TlErS2 (R-3m) / r2SCAN+rVV10 shifted to the HSE06 gap / n(E ⊥ c) at 589 nm 2.74 / n (E ∥ c, λ = 589 nm) 2.86
Li2Se2O7 (Pnma) / r2SCAN shifted to the HSE06 gap / index of refraction along a at a wavelength of 589 nm 1.69 / refractive index at 589 nm for light polarized along b 1.70 / n (E ∥ c, λ = 589 nm) 1.69
Ba3PuSe7 (Imm2) / r2SCAN+rVV10 shifted to the HSE06 gap / index of refraction along a at a wavelength of 589 nm 2.66 / refractive index at 589 nm for light polarized along b 2.21 / n (E ∥ c, λ = 589 nm) 2.66
Rb2Pm2NpS6 (C2/m) / r2SCAN+rVV10 shifted to the HSE06 gap / n(589 nm, E ⊥ ab) 2.04 / index of refraction at 589 nm along a principal axis tilted 5° from a 2.23 / refractive index n at 5° from [010] (λ = 589 nm) 2.24
K4OsO4 (C2/m) / r2SCAN shifted to the HSE06 gap / index of refraction at 589 nm along a principal axis tilted 26° from a 1.77 / refractive index n at 32° from [010] (λ = 589 nm) 1.99 / refractive index (589 nm, 52° from c) 2.00
EuInBr3 (Cmcm) / r2SCAN+rVV10 shifted to the HSE06 gap / index of refraction along a at a wavelength of 589 nm 2.08 / refractive index at 589 nm for light polarized along b 2.02 / n (E ∥ c, λ = 589 nm) 2.01
MnIn3O6 (R-3) / r2SCAN+U shifted to the HSE06 gap / n(E ⊥ c) at 589 nm 1.67 / n (E ∥ c, λ = 589 nm) 2.09
RbK2Cu3Sb2 (R-3m) / r2SCAN+rVV10 shifted to the HSE06 gap / n(E ⊥ c) at 589 nm 3.80 / n (E ∥ c, λ = 589 nm) 3.30